Computed values

Calculations on SrBiO3 in P21/c (+4.5% biaxial strain in the (001) plane, other dimensions held) with DFT (PBEsol) yield a calculated Eg of 0.3 eV. Calculations on CoNiTe2 in P-3m1 (-2% uniaxial strain along [0001]) with SevenNet-l3i5 (machine-learned potential) (remark: without LO-TO splitting) yield a highest-frequency Γ mode without LO–TO splitting of 228 cm^-1. Calculations on B3NSb2 in P3m1 with revTPSS yield a DOS within ~0.4 eV of EF of 0.182 states/eV per atom. Calculations on trigonal hafnium zirconium selenide Hf₂ZrSe₆ in P3̄m1, #164 (+1.6% biaxial strain in the (0001) plane, other dimensions held) with SevenNet-0+D3(BJ) (machine-learned potential) yield a total energy per atom referenced to zero strain of 4.778 meV atom⁻¹ and an average in-plane stress (tensile positive) of 1.931 GPa.